First-principles data

Ra2CoF6 in #139 by r2SCAN+U -> net magnetization 0.00 μB per atom
LuMg2AlTe5 in #166 by r2SCAN+rVV10 -> net magnetization 0.00 μB per atom
lithium gallate in #154 by r²SCAN -> net magnetization 0.00 μB per atom
K2SnTe5 in #140 by HSEsol -> net magnetization 0.00 μB per atom
L12 LaPb3 in #221 by GGA-PBE -> net magnetization 0.00 μB per atom
Be3Ti7N9 in #156 by r²SCAN -> net magnetization 0.00 μB per atom
Li2CrH7 in #139 by r²SCAN -> net magnetization 0.00 μB per atom
MnNbS3 in #155 by HSE06+D3 -> net magnetization 0.00 μB per atom
bismite (bismuth oxide) by r2SCAN+rVV10 -> net magnetization 0.00 μB per atom
Li7B2 in #187 by r²SCAN -> net magnetization 0.00 μB per atom
La2MgZn in #225 by r²SCAN -> net magnetization 0.00 μB per atom
NaGdTiO4 in P4/nmm by r²SCAN -> net magnetization 0.00 μB per atom
Ni9O10 in #12 by PBE+U (remark: the magnetic order is undecided) -> net magnetization 0.21 μB per atom
strontium lanthanum gallate in #107 by r2SCAN+rVV10 -> net magnetization 0.00 μB per atom
Ac2GeBr2 in #166 by r2SCAN+rVV10 -> net magnetization 0.00 μB per atom
RbBiSb in #12 by r2SCAN+rVV10 -> net magnetization 0.00 μB per atom
Y3Pt2Sn3 in #63 by r²SCAN -> net magnetization 0.00 μB per atom
ScSbO3 in P63mc by r2SCAN+D4 -> net magnetization 0.00 μB per atom
Cs2PdBiAs in #11 by r²SCAN -> net magnetization 0.00 μB per atom
cadmium hafnate in #148 by GGA-PBE -> net magnetization 0.00 μB per atom
CaMgPN3 in #9 by r²SCAN -> net magnetization 0.00 μB per atom
cesium tetrachloromanganate(II) in #139 by r2SCAN+U+rVV10 -> net magnetization 0.00 μB per atom
Rb2AgAsSe4 in I-42m by r2SCAN+rVV10 -> net magnetization 0.00 μB per atom
La3NiGe5 in #155 by r²SCAN -> net magnetization 0.00 μB per atom
MnOF2 in #9 by r²SCAN -> net magnetization 0.00 μB per atom
Rb2CuMnBr6 in #128 by r2SCAN+U+rVV10 -> net magnetization 0.40 μB per atom
In2TaNb2S6 in #155 by r2SCAN+rVV10 -> net magnetization 0.00 μB per atom
RbAlPCl7 in R3 by GGA-PBE -> net magnetization 0.00 μB per atom
La2AsO2 in #70 by r²SCAN -> net magnetization 0.00 μB per atom
KAlSi2S6 in #1 by r2SCAN+rVV10 -> net magnetization 0.00 μB per atom
SrTcAsF in P4/nmm by r²SCAN (remark: the magnetic order is undecided) -> net magnetization 0.18 μB per atom
Cr2Si5O12 in #21 by r2SCAN+U -> net magnetization 0.00 μB per atom